First-principles data

According to PBEsol, wurtzite GaSb [P63mc] has a V/N of 28.5 Å³ per atom.